| Formula | System | Method | Remark | Outward kinetic energy left to the HfBrO(OH)2 once it has escaped (estimated after a recoil of 17.35 eV) [eV] | Outward kinetic energy left to the HfBrO(OH)2 once it has escaped (estimated after a recoil of 18.3 eV) [eV] | Outward kinetic energy left to the HfBrO(OH)2 once it has escaped (estimated after a recoil of 28.47 eV) [eV] |
|---|---|---|---|---|---|---|
| amorphous HfO2 with 6.7 OH per nm², then modified (OH replaced by Br: 1.7 per nm²) | recoil ejection of HfBr from the surface, kick along the outward normal to the group HfBr as a whole, which has 5 Hf-O bonds to the surface and whose Hf lies 2.58 Å below the highest atom, 1.19 nm² cell at 0 K | r2SCAN molecular dynamics | not checked against measurements; a learned potential made the glass | 0.47 | 1.20 | 10.85 |